| Compound | Space group | Case | Theory | Remark | Energy relative to the unstrained cell [meV/atom] | Mean in-plane stress, positive in tension [GPa] |
|---|---|---|---|---|---|---|
| InGeS₃ | C2/m | biaxial ε∥ = -3%, (001) plane | rVV10 | doubtful: this method may have relaxed the cell to another structure than the given one | 6.213 | -0.928 |